r2SCAN gives the Zr vacancy adjacent to a Si substitutional on Hf in ordered Hf₀.₅Zr₀.₅O₂ [Pc, no. 7] (polar orthorhombic phase, Hf and Zr in alternate (001) planes, charge -4, C1 symmetry, local vibrational mode: the 3rd highest of 4, mostly of atoms other than the defect's Si) a mode KE fraction on one nearby O of 0.33, a modal KE fraction (O neighbour, 1.67 Å from defect Si) of 0.23, a modal KE fraction (O neighbour, 1.68 Å from defect Si) of 0.10, a mode kinetic energy fraction on the defect Si of 0.08 and a modal KE fraction (O neighbour, 1.58 Å from defect Si) of 0.03.
ωB97M-V//ωB97X-D3(BJ) predicts that the gas-phase dissociative ionization e⁻ + BCl3(thf) → BCl3⁺ + THF + 2 e⁻ (thf: tetrahydrofuran) (remark: not checked against measurements) has a thermochemical threshold Eth(0 K) of 12.19 eV.
LC-ωPBE gives a dangling bond of Si3≡C• type near the SiO₂ interface with both polar faces of 4H-SiC (model 2) (0.8 Å into the 4H-SiC from interface 2, the C face, (000-1), of 4H-SiC against SiO2, total charge 0, reaction: C• + H2 → C-H + H) (remark: one path at one site in one model; the same calculation in HSE06 missed its lab check) an energy of the reaction-path starting point relative to the neutral dangling bond and H₂ at infinite separation of 0.01 eV, an apparent activation energy relative to the separated neutral dangling bond and gas-phase H₂ of 1.00 eV, an energy change from the isolated neutral dangling bond and gaseous H₂ to the final state of 0.07 eV and a reaction energy ΔEr with non-interacting reactants and non-interacting products of 0.06 eV.
r2SCAN + Boltzmann transport (3- and 4-phonon and isotope scattering) predicts that elemental silicon (Si) (remark: only informally compared with measurements) has a phonon thermal conductivity at 200 K of 296 W/(m·K), a phonon thermal conductivity at 300 K of 165 W/(m·K), a phonon thermal conductivity at 400 K of 114 W/(m·K) and a phonon thermal conductivity at 600 K of 69.4 W/(m·K). In experiments on Si (Fd-3m), the thermal conductivity is 1.45 W/(cm K) (diamond, 300 K).
a collision-limit estimate on PBE0-D3(BJ) predicts that the gas-phase reaction Al(dmamp)3 → Al(dmamp)2 + dmamp (dmamp: 1-dimethylamino-2-methyl-2-propoxo) (remark: not checked against measurements) has a common logarithm of an upper bound on the high-pressure-limit rate constant in s⁻¹ at 200 °C of -30.1, a common logarithm of an upper bound on the high-pressure-limit rate constant in s⁻¹ at 300 °C of -21.0 and a common logarithm of an upper bound on the high-pressure-limit rate constant in s⁻¹ at 400 °C of -14.7.
r2SCAN gives bcc W Σ3 (111)[1-10] symmetric tilt grain boundary containing Ni solute (solute at the W site with the most free volume, 1 atom per 0.70 nm²) (remark: this method missed its lab check) an E_seg vs. substitutional solute in bulk W (E_seg < 0: segregation favored) of -0.48 eV.
HSE06 + transition-state theory with a kT/h prefactor gives V_O near the a-HfO₂/a-Al₂O₃ interface (0.9 Å into the amorphous HfO2 from interface 1, total charge 0, reaction: among the atoms of the O vacancy + H2, a step that breaks Hf-H, Hf-H and Al-H and forms Hf-H, Hf-H and Al-H) (remark: one path at one site in one model; a more direct path may be much lower; not checked against measurements) a lg(kf/s⁻¹), ZPE-corrected, at 125 °C of -9.3, a lg(kf/s⁻¹), ZPE-corrected, at 400 °C of 0.0, a decadic logarithm of the ZPVE-corrected rate constant of the reverse reaction in s⁻¹ at 125 °C of -9.3 and a decadic logarithm of the ZPVE-corrected rate constant of the reverse reaction in s⁻¹ at 400 °C of 0.0.
rev-vdW-DF2//r2SCAN+rVV10 gives the etch reaction ZrF4(s) + H(Me2amd)(g) → ZrF3(Me2amd)(g) + HF(g) (Me2amd = N,N'-dimethylacetamidinate) of periodic bulk crystal of ZrF₄ [C2/c] (remark: only r2SCAN+rVV10 has a lab check's verdict) an overall reaction energy per atom removed of 2.23 eV.
r2SCAN+rVV10 predicts that the etch step (*O)2SiF2 + Cl2(g) → (*O)SiClF2 + *OCl (Cl2 breaking the Si-O back bond; once the site has reacted with 1 HF) on a-SiO₂ with a free-OH surface coverage of 1.4 groups/nm² (cleavage of the 1.59 Å bond of the Si initially coordinated by F at 1.58 and 1.58 Å and O at 1.59 and 1.60 Å, cell area 1.45 nm²) (remark: one patch of a glass that a learned potential made; one site of one small amorphous model; the surface is metastable, as it has a lower form) has a Si-Cl distance at the transition state (a bond that the reaction forms) of 2.82 Å, a O-Cl distance at the transition state (a bond that the reaction forms) of 1.89 Å, a scissile Cl–Cl bond length in the transition-state geometry of 2.29 Å and a scissile Si–O bond length in the transition structure of 2.93 Å.
HSE06-D3(BJ)//r2SCAN+rVV10 predicts that the reaction PH2* → PH* + H* (decomposition of an adsorbed fragment; the group's H moves to a surface Ge atom that is two bonds from its site, and its P atom bonds to a surface Ge atom that is two bonds from its site) at the two atoms of one dimer (Ge-PH2 and Ge-H) on Ge(001) 2×1 surface without co-adsorbates (in-plane supercell area 2.56 nm²) (remark: r2SCAN+rVV10 missed its lab check on barriers; a bare dimer is flat rather than buckled in some state; a spin crossing wasn't calculated) has an activation energy of 1.38 eV and a reverse activation barrier Ea(rev) of 0.76 eV.
optB88-vdW//rev-vdW-DF2 gives the surface reaction C₂H₄* + O* ⟶ CH₂CH* + OH* on the Mo(111) slab (remark: not checked against measurements) a surface reaction energy ΔE, each adsorbate in its own cell of 0.53 eV.
HSE06 gives Sb on Al's site in α-Al2O3 [R-3c] (charge +1, spin 1/2, about C3 symmetry, nucleus: O with 3 Al at 1.89 to 2.03 Å and 1 Sb at 2.11 Å, 2.11 Å from the atom with the most spin, mean of 3 alike) (remark: this charge is never the stable one) a spin-up minus spin-down p occupation in the atom's PAW sphere of 0.036 electrons.